Calculated properties

Crystal & Symmetry & Case & Theory & Remark & Surface energy [J/m2] \\
\hline
HfTcB2 & Pnma & (100) surface & DFT-r2SCAN & - & 3.15 \\
Mg$_{4}$TiN$_{4}$(011) slab & Cmcm, No. 63 & - & DFT-r2SCAN & - & 1.63 \\
copper(II) tantalate(111) slab & P4$_{2}$/mnm, No. 136 & - & DFT-r2SCAN & may be polar & 1.11 \\
TlSn$_{2}$Te$_{3}$(105) slab & Immm, No. 71 & - & r²SCAN+rVV10 & - & 0.36 \\
Bi$_{3}$Te$_{2}$Se$_{2}$(201) slab & C2/m, No. 12 & - & r²SCAN+rVV10 & - & 0.34 \\
Fe$_{8}$Co$_{2}$Si(40$\bar{3}$) slab & C2/m, No. 12 & - & DFT-r2SCAN & - & 2.45 \\
Sn$_{3}$Te$_{2}$Se(10$\bar{1}$2) slab & P$\bar{3}$m1, No. 164 & - & r²SCAN+rVV10 & - & 0.34 \\
Zr$_{2}$Fe$_{3}$Al(10$\bar{1}$2) slab & P6$_{3}$/mmc, No. 194 & - & DFT-r2SCAN & - & 2.26 \\
antimony pentachloride(10$\bar{1}$2) slab & P6$_{3}$/mmc, No. 194 & - & r²SCAN+rVV10 & - & 0.10 \\
Ba$_{3}$Ta$_{2}$O$_{8}$(101) slab & I4$_{1}$/a, No. 88 & - & DFT-r2SCAN & - & 0.52 \\
Zr$_{2}$AsSe(01$\bar{1}$2) slab & R3m, No. 160 & - & DFT-r2SCAN & - & 0.83 \\
Mn$_{3}$Ga$_{2}$Al(131) slab & Cmmm, No. 65 & - & DFT-r2SCAN & - & 1.30 \\
NaZn$_{2}$GaTe$_{4}$(102) slab & I$\bar{4}$2m, No. 121 & - & DFT-r2SCAN & - & 0.25 \\
Cu$_{2}$MgSiSeS$_{3}$(11$\bar{2}$) slab & Cm, No. 8 & - & DFT-r2SCAN & - & 0.59 \\
MgZn3Te4 & I-42m & (103) surface & r²SCAN+rVV10 & - & 0.56 \\
tricalcium disilicate(11$\bar{2}$) slab & P2$_{1}$/c, No. 14 & - & DFT-r2SCAN & - & 1.00 \\
Cu$_{6}$CdFe$_{2}$Sn$_{3}$S$_{12}$(106) slab & I$\bar{4}$, No. 82 & - & DFT-r2SCAN & may be polar & 0.50 \\
ThSc$_{2}$Co$_{9}$(10$\bar{1}$4) slab & R$\bar{3}$m, No. 166 & - & DFT-r2SCAN & - & 2.01 \\
PbNi$_{2}$InO$_{6}$(10$\bar{1}$7) slab & R3, No. 146 & - & DFT-r2SCAN & - & 1.21 \\
Pt$_{2}$Ge$_{3}$(310) slab & Pnma, No. 62 & - & DFT-r2SCAN & - & 1.12 \\
Rb4PbP2Se8 & Ibam & (101) surface & r²SCAN+rVV10 & - & 0.29 \\
LaGdO2 & R-3m & (10-11) surface & DFT-r2SCAN & - & 1.08 \\
Fe$_{3}$Ni$_{2}$(101) slab & I4/mmm, No. 139 & - & DFT-r2SCAN & - & 2.56 \\
Fe$_{14}$CoAl(021) slab & Cmmm, No. 65 & - & DFT-r2SCAN & - & 2.54 \\
Rb$_{2}$HgAsBr$_{6}$(211) slab & Fm$\bar{3}$m, No. 225 & - & DFT-r2SCAN & - & 0.06 \\
Sr$_{2}$Zn$_{7}$(001) slab & Cmcm, No. 63 & - & DFT-r2SCAN & - & 0.43 \\
LiPF6·3H2O & P63mc & (10-11) surface & r²SCAN+rVV10 & may be polar & 0.73 \\
Ca3SnN3 & R-3 & (01-12) surface & DFT-r2SCAN & - & 0.81 \\
Y$_{5}$Au$_{2}$(312) slab & C2/c, No. 15 & - & DFT-r2SCAN & - & 1.16 \\
Sr$_{3}$ZnIn(100) slab & P2$_{1}$/m, No. 11 & - & DFT-r2SCAN & - & 0.48 \\
K$_{3}$Pt$_{4}$Pb$_{4}$(211) slab & I$\bar{4}$3m, No. 217 & - & DFT-r2SCAN & - & 0.57 \\
Tl$_{2}$ZnSnTe$_{4}$(310) slab & I$\bar{4}$2m, No. 121 & - & r²SCAN+rVV10 & - & 0.39 \\